First-principles data

crystal & case & functional & remark & result \\
\hline
AlEt3 adsorbed on amorphous SiO2 with 4.1 OH per nm² & coverage 0.69 × 10¹⁴ cm⁻², molecular state & ωB97M-V//r2SCAN+rVV10 & the same calculation in r2SCAN+rVV10 missed its lab check; one small patch, and a learned potential made the glass; counts from the monomer, though the vapour can be largely dimers; the surface is metastable, as it has a lower form; at best metastable, as a reacted form is lower in r2SCAN+rVV10 & adsorption energy (negative if bound) -1.28 eV \\
H2S adsorbed on 4H-SiC(0001), with one OH on each top Si atom & coverage 1.02 per nm², intact & CCSD(T)-corrected RPA+rSE//r2SCAN+rVV10 & not checked against measurements; an idealized termination & adsorption energy (negative if bound) -0.20 eV \\
O3 adsorbed on a free monolayer of MoS2, with one top S in 16 missing & coverage 0.72 per nm², intact & RPBE-D3//r2SCAN+rVV10 & not checked against measurements; at best metastable, as a reacted form is lower in r2SCAN+rVV10 & adsorption energy (negative if bound) -1.36 eV \\
MoH2Cp2 adsorbed on Mo(321) & - & rev-vdW-DF2 & this method missed its lab check & adsorption energy E$_{ads}$ (negative = bound) -4.55 eV; E$_f$ [reference phases: Mo(s), CH$_4$(g), H$_2$(g)] 7.24 eV \\
ring fragment cyclo[CH$_2$CH$_2$CH$_2$CH$_2$CH$_2$CH$_2$] adsorbed on the Si-terminated Mo$_3$Si(110) facet & - & rev-vdW-DF2 & this method missed its lab check & adsorption energy E$_{ads}$ (negative = bound) -0.53 eV; formation energy ΔE$_f$ with respect to gaseous CH$_4$ and H$_2$ 3.28 eV \\
phenol adsorbed on hydroxylated α-Al2O3(0001), with 15.3 bridging OH per nm² & coverage 0.73 × 10¹⁴ cm⁻², molecular state & RPBE-D3//r2SCAN+rVV10 & not checked against measurements & adsorption energy (negative if bound) -0.91 eV \\
O3 adsorbed on TiN(111), with a full layer of O in the places of the next N, and H on one O in three & coverage 1.08 per nm², intact & rev-vdW-DF2 & not checked against measurements; an idealized termination; at best metastable, as a reacted form is lower in r2SCAN+rVV10; a bond of the surface opens & adsorption energy (negative if bound) -3.22 eV \\
atomic O adsorbed on bare Ge(111), with adatoms and rest atoms (2×2) & adsorbate loading of 0.60 per nm² & HSE06-D3//r2SCAN+rVV10 & the same calculation in r2SCAN+rVV10 missed its lab check & adsorption energy (negative if bound) -5.25 eV; adsorption energy per half O$_2$ molecule consumed, free O$_2$ as reference -2.53 eV \\
N$_2$/β-Ga$_2$O$_3$(010) (clean surface) & coverage 0.73 × 10¹⁴ cm⁻², molecular state & r2SCAN+rVV10 & the surface is metastable, as it has a lower form & adsorption energy (negative if bound) -0.40 eV \\
Si(OEt)4 adsorbed on hydroxylated monoclinic HfO2(-111), with 2.3 terminal OH and 2.3 bridging OH per nm² & coverage 0.76 × 10¹⁴ cm⁻², molecular state & ωB97M-V//r2SCAN+rVV10 & not checked against measurements & adsorption energy (negative if bound) -2.75 eV \\
CH$_4$ on clean Si$_{0.5}$Ge$_{0.5}$(100)-p(2×2) with buckled dimers & coverage 0.82 × 10¹⁴ cm⁻², molecular state & RPBE-D3//r2SCAN+rVV10 & the same calculation in r2SCAN+rVV10 missed its lab check; one random arrangement of the alloy & adsorption energy (negative if bound) -0.17 eV \\
HfF$_4$ on Si(100)-(2×1) with each dimer atom capped by a single Cl & coverage 0.85 × 10¹⁴ cm⁻², molecular state & r2SCAN+rVV10 & not checked against measurements; at best metastable, as a reacted form is lower in r2SCAN+rVV10 & adsorption energy (negative if bound) -0.61 eV \\
HF adsorbed on bare Ru(0001) & coverage 0.99 per nm², intact & r2SCAN+rVV10 & this method missed its lab check & adsorption energy (negative if bound) -0.32 eV \\
CO adsorbed on Rh(211) precovered with 5.6 CO per nm² & 1.07 nm² cell & optB88-vdW//rev-vdW-DF2 & the same calculation in rev-vdW-DF2 missed its lab check on clean surfaces & adsorption energy E$_{ads}$ (negative = bound) -1.81 eV; change in adsorbate binding energy from the clean surface (positive = weakened, negative = strengthened) 0.30 eV \\
N$_2$ adsorbed at the bare (111) facet of Cu$_2$O & coverage 0.81 × 10¹⁴ cm⁻², molecular state & HSE06-D3//r2SCAN+rVV10 & distant slab atoms move, so it may depend on the cell's size; the surface is metastable, as it has a lower form & adsorption energy (negative if bound) -0.64 eV \\
pyrrole adsorbed on bare anatase TiO2(101) & coverage 0.86 per nm², intact & ωB97M-V//r2SCAN+rVV10 & - & adsorption energy (negative if bound) -0.90 eV \\
Si(OEt)4 adsorbed on bare Cu(111) & coverage 0.67 per nm², intact & r2SCAN+rVV10 & this method missed its lab check & adsorption energy (negative if bound) -1.34 eV \\
tricarbonyl(1,3-cyclohexadiene)ruthenium adsorbed on hydroxylated monoclinic ZrO2(-111), with 4.5 bridging OH per nm² & coverage 0.75 × 10¹⁴ cm⁻², molecular state & HSE06-D3//r2SCAN+rVV10 & not checked against measurements & adsorption energy (negative if bound) -0.96 eV \\
CH$_2$CHCHCCCH$_2$(ads) on IrAl(110) with Al/Ir termination & - & RPBE//rev-vdW-DF2 & the same calculation in rev-vdW-DF2 missed its lab check & adsorption energy E$_{ads}$ (negative = bound) -1.84 eV; formation energy ΔE$_f$ with respect to gaseous CH$_4$ and H$_2$ 7.94 eV \\
Ir(211) with adsorbed SiO & - & RPBE//rev-vdW-DF2 & the same calculation in rev-vdW-DF2 missed its lab check & adsorption energy E$_{ads}$ (negative = bound) -3.33 eV; ΔE$_{form}$ with H$_2$O, SiH$_4$ and H$_2$ gases as the energy reference -1.98 eV \\
benzotriazole adsorbed on β-Si3N4(0001) with 6.0 F and 6.0 NH per nm² & coverage 0.67 × 10¹⁴ cm⁻², molecular state & rev-vdW-DF2//r2SCAN+rVV10 & not checked against measurements & adsorption energy (negative if bound) -0.62 eV \\
CF2 adsorbed on fluorinated wurtzite ZnO(10-10), with 11.9 F per nm² & coverage 0.75 per nm², intact & rev-vdW-DF2//r2SCAN+rVV10 & not checked against measurements; the surface is metastable, as it has a lower form; at best metastable, as a reacted form is lower in r2SCAN+rVV10; a bond of the surface opens & adsorption energy (negative if bound) -1.63 eV \\
CH$_3$CH$_2$CH$_3$ adsorbate on the silicon-terminated (111) face of TiSi$_2$ in the C54 structure & - & RPBE//rev-vdW-DF2 & the same calculation in rev-vdW-DF2 missed its lab check & adsorption energy E$_{ads}$ (negative = bound) 0.16 eV; formation energy ΔE$_f$ with respect to gaseous CH$_4$ and H$_2$ 1.76 eV \\
O$_2$ adsorbed at the bare (100) facet of MgO & coverage 0.71 × 10¹⁴ cm⁻², molecular state & HSE06-D3//r2SCAN+rVV10 & not checked against measurements & adsorption energy (negative if bound) -0.13 eV \\
CO adsorbed on Al/Ni-terminated NiAl(110) & - & r2SCAN+rVV10//rev-vdW-DF2 & the same calculation in rev-vdW-DF2 missed its lab check & adsorption energy E$_{ads}$ (negative = bound) -1.47 eV; ΔE$_{form}$ with CH$_4$, H$_2$O and H$_2$ gases as the energy reference 1.60 eV \\
adsorbed SiCl$_3$I on Si-terminated tetragonal WSi$_2$(112) & - & r2SCAN+rVV10//rev-vdW-DF2 & the same calculation in rev-vdW-DF2 missed its lab check & adsorption energy E$_{ads}$ (negative = bound) -0.54 eV; ΔE$_f$ [HCl(g)/SiH$_4$(g)/HI(g)/H$_2$(g) reference] -3.68 eV \\